Calculated properties

PBEsol run on MgLu2B6 (P6/mmm) finished: density of electronic states g(E) within roughly 0.4 eV on either side of the Fermi level = 0.262 states/eV per atom, Hill shear modulus = 167.4 GPa, Young's modulus E in the Hill approximation = 380.6 GPa, elastic tensor component C11 = 441.6 GPa, elastic tensor component C12 = 57.41 GPa, elastic tensor component C13 = 57.19 GPa
HSE06 run on cubic S2Th (Fm-3m), (111) face, slab thickness = 11.4 Å finished: ⟨dNN⟩ = 2.856 angstrom, extent of the slab's atomic coordinates along the surface normal = 9.706 angstrom, closest atom–atom distance = 2.825 angstrom
HSE06 run on Pt4NiAl5 (Cmmm) finished: volume per atom = 13.9 Å³ per atom
r2SCAN run on tetragonal FeMn2Ni6Pt3 (P4/mmm), point defect Cu_{Ni} (next to 4 Mn, 4 Ni and 4 Pt), 1/24 substitution finished: density of electronic states g(E) within roughly 0.4 eV on either side of the Fermi level = 0.538 states/eV per atom, spin polarisation in the vicinity of the Fermi level = -35.26 %, total spin moment per cell = 61.88 μ_B, largest atomic spin magnetic moment = 3.749 μ_B